Calculated properties

SrTeS2 (space group C2/c), holes
functional: r2SCAN+SOC
remark: The undoped crystal's own electrons and holes change the coefficient by 10 μV/K or more up to 10¹⁹ per cm³ at 900 K, and the second set's often at heavier doping and lower temperature too. Those values, of which some even have their sign reversed, hang on the gap, and on giving electrons and holes the same relaxation time. r2SCAN usually makes a gap too narrow. HSE06 gives these bands a gap of 1.45 eV
thermoelectric power at 900 K and a carrier density of 1e+18 cm⁻³: -214 μV K⁻¹
thermoelectric power at 900 K and a carrier density of 1e+19 cm⁻³: 510 μV K⁻¹
thermoelectric power at 900 K and a carrier density of 1e+20 cm⁻³: 394 μV K⁻¹
thermoelectric power at 900 K and a carrier density of 1e+21 cm⁻³: 195 μV K⁻¹